DFT results

We ran HISS on In3Al5N6P2 in P3m1, no. 156 and found that its density of states within about 0.4 eV of the Fermi level is 0.021 states/eV per atom. We ran LDA on Sn2SSeTe2 in C2/m, no. 12 and found that its density of states within about 0.4 eV of the Fermi level is 0.322 states/eV per atom. When vanadium substituting for Ti (site 3 of 3) in Ti3Ta2NbRu6 in Fmm2, no. 42 (1/6 substitution) is calculated with PBEsol, the density of states within about 0.4 eV of the Fermi level is 1.069 states/eV per atom, the spin polarisation near the Fermi level is 9.82 %, the net spin moment of the cell is 1.994 μB and the largest spin moment on one atom is 1.198 μB. We ran BEEF-vdW on F substituting for N (next to 3 Hf, 2 Ti and 1 Zr) in Hf5ZrTi2N4 in P1 (1 in 12) and found that its density of states within about 0.4 eV of the Fermi level is 0.494 states/eV per atom. When a neutral Zr monovacancy in ZrNbW4 in F-43m, no. 216 (24-atom simulation cell) is calculated with HSE06, the density of states within about 0.4 eV of the Fermi level is 0.382 states/eV per atom. We ran PBEsol on Ca2Ir3Si in R-3m, no. 166 and found that its density of states within about 0.4 eV of the Fermi level is 0.675 states/eV per atom. We ran optPBE-vdW on Ag substituting for Bi (next to 6 Cu) in AuCu5Sn4Bi2 in P3m1, no. 156 (1/6 substitution) and found that its density of states within about 0.4 eV of the Fermi level is 0.385 states/eV per atom. When Au2Ag7InSn2 in Amm2, no. 38 is calculated with HSE06, the density of states within about 0.4 eV of the Fermi level is 0.273 states/eV per atom.